Computed values

cubic Ca2SiGeO6 in Fm-3m, no. 225 | hybrid DFT (HSE06) (remark: doubtful: the cell and its end members may not have kept one structure) | energy relative to the composition-weighted average of CaSiO3 and CaGeO3 in their Pm-3m forms: 1.197 meV atom⁻¹